wurtzite BeS (space group P63mc), +0.75% biaxial strain in the (11-20) plane by SCAN0 => V/N 14.4 Å³ per atom
ordered Cd0.5Zn0.5S (space group P-4m2), -0.8% uniaxial deformation along [001] by r²SCAN => energy relative to the unstrained structure 0.231 meV per atom, σ_uniaxial (tensile > 0) -0.326 GPa